m-hafnium dioxide, Ir interstitial ($\mathrm{Ir_{i}}$), net spin moment: 0 μB for charge +1, 1 μB for charge 0 by r2SCAN + one-dimensional multiphonon theory with HSE06 coupling (remark: one charge is never the lowest (negative U); from an extrapolated curve; near or past the s-wave limit, so it only shows fast capture; such values missed their lab check badly, and real capture can be far faster) -> direct MPE electron capture cross section at 300 K (initial charge +1) 3.6e-15 cm²